First-principles data

Within r2SCAN shifted to the HSE06 gap, trigonal Ca₆N₃HCl₂ in P3̄m1 is found to have an ordinary refractive index at 589 nm of 2.17 and a real part of the refractive index for E ∥ c at 589 nm of 2.21. monoclinic CaRuBO₅ in C2/c was studied in r2SCAN shifted to the HSE06 gap, where its RI at 589 nm (along b) equals 3.06, its 589 nm index of refraction with vibration direction approximately normal to (100) equals 3.32 and its principal index of refraction at λ = 589 nm with vibration direction 3° from c equals 3.94.